We ran PBEsol on Sr3Y4O9 (R3) and found that its E_f is -3.29 eV atom⁻¹. We ran r²SCAN+rVV10 on KLiGeCl6 (F-43m, No. 216) and found that its E_f is -1.49 eV atom⁻¹. We ran PET-MAD-S 1.6 (machine-learned potential) on Sc2ZrRu3Si3 (Amm2, No. 38) and found that its E_f is -1.00 eV atom⁻¹. Experimentally, AgInSe2 (I-42d) has a formation enthalpy of -241.8 kJ/mol. When CuAu-ordered AgInSe2 (P-4m2) is calculated with r2SCAN, the E_f is -0.52 eV atom⁻¹. When L1₁-ordered PtCu is calculated with RPA@r²SCAN, the E_f is -0.19 eV atom⁻¹. We ran HSE06 on CdBe3SeTe3 (Amm2) and found that its E_f is -0.54 eV atom⁻¹. When LaZnSi (Pmmm, No. 47) is calculated with PBEsol, the E_f is -0.65 eV atom⁻¹. When CdHfN2 (I41/amd, No. 141) is calculated with PET-OMat-S (machine-learned potential), the E_f is -0.76 eV atom⁻¹.